DFT results

formula	symmetry	case	method	remark	result
tetragonal strontium titanium oxide	No. 140	chromium atom occupying a titanium lattice site (CrTi), charge -1, spin 3/2, about C1 symmetry, nucleus: O with 1 Ti at 1.90 Å, 1 Cr at 1.97 Å and 3 Sr at 2.65 to 2.75 Å, 1.97 Å from the atom with the most spin, mean of 3 alike	HSE06	some of the distortion may be the host's own; its structure isn't quite that of the measured centre	¹⁷O principal hyperfine coupling constant (smallest in magnitude) 1.84 MHz; ¹⁷O HFC principal value Aii (second largest in magnitude) 2.03 MHz; principal component of A(¹⁷O) with the largest absolute value 5.08 MHz; core-polarization contribution to the ¹⁷O isotropic hyperfine coupling constant 0.25 MHz
amorphous In-Ga-Zn oxide (In:Ga:Zn = 2:3:1)	-	O atom (bonded to 1 In, 1 Ga and 1 Zn; 2.54 Å from the defect) at an O vacancy holding one H (charge +1; as H on metal; the missing O was bonded to 2 In and 2 Ga; nearest metals Ga at 1.9 Å, Ga at 2.2 Å, In at 2.4 Å, In at 2.4 Å and Zn at 3.5 Å)	r2SCAN	such values missed their lab check; a learned potential made the glass	¹⁷O quadrupole coupling constant (C_Q) 2.76 MHz; electric field gradient asymmetry parameter 0.73
interstitial C in a bcc W Σ27 (1 -4 1)/(-11 -4 5) asymmetric GB with 35.4° misorientation	-	site ranked 70 of 77 from the most stable by a learned potential, 0.78 solute atoms per nm²	RPBE	not checked against measurements	impurity segregation energy from the most stable site in the tungsten bulk (negative if the impurity is bound) -0.22 eV
the gas-phase dissociative ionization e⁻ + CrCp(CO)(NO) → CrCp(NO)⁺ + CO + 2 e⁻	-	-	r2SCAN-D4//ωB97X-D3(BJ)	not checked against measurements; a ground state's spin is unsure	thermodynamic threshold (T = 0 K) 8.60 eV
α-AlF3(11-20) slab	-	reaction Al(TMEDA)* + 3 F* → Al vacancy + AlF3(TMEDA)(g) (TMEDA = tetramethylethylenediamine) at a top Al atom (originally bonded to 5 F), 1.39 nm² cell	rev-vdW-DF2//r2SCAN+rVV10	not checked against measurements	ΔE_des of the etch product 4.21 eV
TiO(C9H6NO)(OH)3²⁻ ion in water solution	-	distorted octahedral, singlet, ligand bound by 1 phenolic O and 1 ring N; ligand, in any protonation state: 8-hydroxyquinolinate	ωB97M-V/SMD//B3LYP-D4 with no outer waters	-	Wiberg bond index between Ti and the ligand's phenolic O 0.23; Wiberg bond order between titanium and the coordinated ring nitrogen 0.27; Ti–oxo bond order (Wiberg) 1.66; smallest WBI between Ti and coordinated OH⁻ 0.62; largest Ti–O(hydroxo) Wiberg bond index 0.64
monoclinic ZrO2	P21/c	Cl on O's site next to N on O's site, charge +3, spin 1/2, on the O site with 3 Zr at a mean 2.09 Å and the O site with 3 Zr at a mean 2.09 Å, about C1 symmetry, nucleus: Zr with 7 O at 2.07 to 2.29 Å, 3.02 Å from the atom with the most spin	PBEsol on HSE06 geometries	the isotropic part lacks core polarization	b(⁹¹Zr) (axial hf coupling, A∥ = a + 2b) -2.21 MHz
4H-carborundum	-	germanium atom occupying a silicon lattice site complexed with a vanadium atom occupying a silicon lattice site, 4H polytype, charge 0, spin 1/2, on the hexagonal site of Si and the quasi-cubic site of Si, about Cs symmetry, nucleus: V with 4 C at 1.95 to 1.98 Å, part of the defect and with the most spin	DD-PBE0 on HSE06 geometries	-	net spin within the atom's Voronoi cell 0.979 electrons